As_Ge–As_Ge in rutile GeO2 [#136] (charge +1, spin 1/2, about C2v symmetry, nucleus: Ge with 6 O at 1.85 to 1.92 Å, 2.87 Å from the atom with the most spin) was studied in PBEsol on HSE06 geometries (remark: this charge is never the stable one), where its quadrupole coupling eQVzz/h of ⁷³Ge equals 16.3 MHz and its net spin on the atom (in its Voronoi cell) equals 0.009 electrons.